* TiO2 in non-crystalline form, reaction Ti-O + CH3OH → Ti-OCH3 + H-O of one molecule with one Ti-O bond, state: pre-reaction complex, site: one bond selected for low TS energy, length: 1.84 Å, attacked Ti neighbours: 6 O, leaving O neighbours: 2 Ti, bond angle at leaving O: 101°: r²SCAN+rVV10 (remark: a learned potential made the glass; other bonds change too) net Bader charge of the titanium atom under attack 2.32 e, net Bader charge on the departing O -1.12 e, net Bader charge on the reacting molecule's O -1.17 e, partial charge (Bader) on the transferred H 0.65 e
* SrTiO3 in non-crystalline form, reaction Ti-O + NH3 → Ti-NH2 + H-O of one molecule with one Ti-O bond, at one 1.83 Å bond picked as typical, with the attacked Ti bonded to 5 O, and the leaving O to 2 Ti and 2 Sr at angles of 90°, 94° and 129° to the bond, with the molecule beside it, before it reacts: r²SCAN+rVV10 (remark: a learned potential made the glass; other bonds change too) net Bader charge of the titanium atom under attack 2.22 e, net Bader charge on the departing O -1.31 e, net Bader charge on the reacting molecule's N -1.36 e, partial charge (Bader) on the transferred H 0.47 e